Compound, Case, Theory, Density [g/cm³], Lattice constant along the unique axis [Å]
solid Sr2(C9H19N4)4 (C9H19N4 has SMILES CC(=CC(C)=NN(C)C)[N-]N(C)C), P21/c molecular crystal with 2 formula units in the primitive unit cell, rev-vdW-DF2, 1.309, 14.077